Computed values

[LDA on r2SCAN+rVV10 geometries] polar Pca2_1 Hf0.5Zr0.5O2(001) slab between the Ti faces of two TiN(111) electrodes shorted together, 8 cation planes thick, ordered alloy, rock-salt TiN strained to fit the film, single domain, polarization counted from cubic fluorite, with Al in place of all the outermost cations and 1/2 O removed for each outermost cation at its top interface, at the bottom electrode (remark: the same calculation in r2SCAN+rVV10 missed its lab check; an interface reacted; includes any change in the interface's bonding): ΔΦB for electrons (P away from electrode − P toward electrode) = 0.44 eV